DFT results

| Compound | Space group | System | Theory | Result |
|---|---|---|---|---|
| MgVO₃ | Cmcm, #63 | bands: r2scan | constrained RPA (on r2SCAN's bands without spin) | constrained-RPA on-site interaction U for the frontier d manifold 3.9 eV; U/W (cRPA, frontier d bands) 5.24; ratio of the intersite electron-transfer energy cost to the hopping-induced orbital broadening 5.13 |
| AlV₂O₄ | Fd3̄m, #227 | bands: r2scan | constrained RPA (on r2SCAN's bands without spin) | constrained-RPA on-site interaction U for the frontier d manifold 5.2 eV; cRPA Hund's coupling J for the frontier d bands 0.50 eV; U/W (cRPA, frontier d bands) 1.74 |